The (10-11) surface of La6NbO12 (R-3) (13.2 Å film) was studied in optPBE-vdW (remark: doubtful: it includes the strain energy of another functional's geometry), where its specific surface energy equals 1.10 J m⁻².

an Y₄AlSe₂(010) slab (Cmcm) (13.2 Å thick) was studied in HISS (remark: doubtful: it includes the strain energy of another functional's geometry), where its specific surface energy equals 0.99 J m⁻².

Within r2SCAN+SOC, a Hf₃NbAl₂C₂(112̄0) slab (P3m1) (8.0 Å thick) (remark: doubtful: it includes the strain energy of another functional's geometry) is found to have a specific surface energy of 2.45 J m⁻².

Within GGA-PBEsol, the (100) surface of Ta2NbWRu2 (Cmmm) (4.4 Å film) is found to have a specific surface energy of 2.66 J m⁻².

Within optB86b-vdW, a MgLaPd₂Ge₂(101̄0) slab (P3̄m1) (15.0 Å thick) (remark: doubtful: it includes the strain energy of another functional's geometry) is found to have a specific surface energy of 1.57 J m⁻².

Within GGA-PBEsol, the (100) surface of Pd5Sn (C2/m) (16.5 Å film) is found to have a specific surface energy of 1.78 J m⁻².

Within Stillinger-Weber (force field), the (100) surface of Cd2HgS2Se (Cmc21) (6.3 Å film) is found to have a specific surface energy of 0.89 J m⁻².

Within GGA-PBEsol, a CaYAuAg(110) slab (F4̄3m) (7.6 Å thick) is found to have a specific surface energy of 0.91 J m⁻².